According to r2SCAN+rVV10, Fm-3m Pt(111) on I4/mcm KInTe2(110) has a shortest nearest-neighbour distance across the interface of 2.71 Å and an interfacial dipole shift of 2.95 eV.

According to r2SCAN+rVV10 with HSE06 band edges, Fm-3m LiF(100) on Fm-3m NaCl(100), fit 2 has an E_v(LiF) - E_v(NaCl) of -2.12 eV and an E_c(LiF) - E_c(NaCl) of 3.05 eV.

At the r2SCAN+rVV10 level, Pbcn FeAl3Si2(001) on a Pm-3m BaSnO3(110) substrate, fit 2 shows a shortest nearest-neighbour distance across the interface of 1.75 Å and an interfacial dipole shift of 0.536 eV.

According to r²SCAN, a Na/SiGe(100) Schottky contact has an interfacial energy per unit area (γ_int) of -0.0790 J m⁻².

At the r2SCAN+rVV10 with HSE06 band edges level, R-3c Al2O3(0001) contacted by P-6m2 MoP(10-11) (remark: this method failed a lab check: a barrier's change between two metals on one substrate) shows a Schottky barrier Φ_n of 4.67 eV and a Schottky barrier Φ_p of 3.53 eV.

According to r2SCAN+rVV10, Pm-3m TmIn3(100) on a P63mc AlN(10-10) substrate (remark: this method failed a lab check: work of separation) has an ideal work of separation (W_sep) of 1.72 J m⁻².

According to r2SCAN with hybrid band edges, a-Al2Hf2O7 on a GaN substrate (remark: a learned potential made the glass; this method failed a lab check: barrier for electrons) has an E_c(Al2Hf2O7) - E_c(GaN) of 2.36 eV.

At the r2SCAN+rVV10 level, Fm-3m MgO(100) on a Fm-3m PbS(100) substrate, fit 2 shows an ideal work of separation (W_sep) of 0.465 J m⁻², a shortest nearest-neighbour distance across the interface of 2.74 Å and an interfacial dipole shift of -0.341 eV.

According to r2SCAN+rVV10, F-43m CdTe(110) on a Pnma GeSe(100) substrate has an ideal work of separation (W_sep) of 0.242 J m⁻², a shortest nearest-neighbour distance across the interface of 3.27 Å and an interfacial dipole shift of -0.238 eV.

According to derived from HSE06 and from an estimate of the branch point (r2SCAN+rVV10), Sr2CaCd2Sb2F4 in I4/mmm has a shifted branch-point energy relative to the valence band maximum of -0.75 eV.

According to r2SCAN+rVV10, Fm-3m KCl(110) on an Ia-3d Y3Al5O12(110) substrate, fit 2 has a shortest nearest-neighbour distance across the interface of 2.32 Å.

According to r2SCAN+rVV10 with HSE06 band edges, the Fm-3m Xe(100)/P-4m2 InGaAs2(100) [zincblende (110)] interface has an E_v(Xe) - E_v(InGaAs2) of -3.19 eV and an E_c(Xe) - E_c(InGaAs2) of 3.22 eV.

According to r2SCAN+rVV10, WTe3O12 in R-3c has a calculated VBM–CBM gap of 2.75 eV.

At the r2SCAN+rVV10 level, Pm-3m FeCo(110) on a Fm-3m Li2S(111) substrate, fit 2 (remark: this method failed a lab check: work of separation) shows an ideal work of separation (W_sep) of 0.765 J m⁻².

At the r2SCAN+rVV10 level, V(110)/ZrN(110) shows a separation work of 4.33 J m⁻², a W_adh (upper limit 2 × metal surface energy) of 4.33 J m⁻², an angle of contact of 61.3 degrees and a metal–substrate distance of 1.88 Å.

At the r2SCAN+rVV10 level, Fm-3m NaF(100) on a P21/m Zn3Mo2O9(10-2) substrate shows an ideal work of separation (W_sep) of 0.360 J m⁻², a shortest nearest-neighbour distance across the interface of 1.97 Å and an interfacial dipole shift of -0.883 eV.